Q: What does HISS give for ordered MnSn0.5Ge0.5 [I4mm, #107] (biaxially strained by +3% in the (001) plane) (remark: doubtful: the cells may be in different spin or electronic states, so their differences needn't come from the stated change)?
A: The density of states within about 0.2 eV of the Fermi level is 0.165 states/eV per atom, the mean Fermi velocity is 3.249 10⁵ m/s, the energy relative to the unstrained cell is -17.15 meV/atom and the mean in-plane stress, positive in tension is 4.817 GPa.